Computed values

| crystal | space group | theory | result |
|---|---|---|---|
| K2CuFeCl6 | Fm-3m | r²SCAN+U | valence-band separation Ev1 − Ev2 within the VBM spin channel 0.27 eV |
| Y3Ag4MnS8 | C2/m | r²SCAN | shear modulus G 16.3 GPa; modulus of elasticity in tension 44.9 GPa; Poisson's ratio σ 0.37; density 5.00 g cm⁻³; bulk modulus 52.0 GPa; universal anisotropy index (5G_V/GR + KV/KR − 6) 5.4 |
| Mg5TiO4(BO3)2 | Pmc2_1 | r²SCAN | conduction-band effective mass 4.80 m0 |
| Ag6Al5 | P-1 | r²SCAN | Ag 4d partial density of states at the Fermi level per eV per Ag atom 0.057; Al 3p partial density of states at the Fermi level per eV per Al atom 0.28 |
| Ni2PtSi | I4/mcm | r²SCAN | reflectance (λ = 450 nm) 54 %; reflectance (λ = 550 nm) 60 %; reflectance (λ = 633 nm) 62 %; reflectance (λ = 650 nm) 61 % |
| HfCr2 | P63/mmc | r²SCAN | calculated electronic band gap 0.00 eV |
| Ba3Pt8Zn | R3m | r²SCAN | real part of the relative permittivity at 633 nm 1.4; absorptive part ε2 of the complex permittivity for 633 nm light 26 |
| MgTiNb | P4/nmm | r²SCAN | Mg-site Vzz -0.40 ×10²¹ V/m²; EFG asymmetry parameter η at the Mg site 0.00; abs(CQ) for Mg 1.93 MHz; Mg NQR frequency ν_NQR (highest line) 0.580 MHz; Ti-site Vzz 1.39 ×10²¹ V/m²; EFG asymmetry parameter η at the Ti site 0.00 |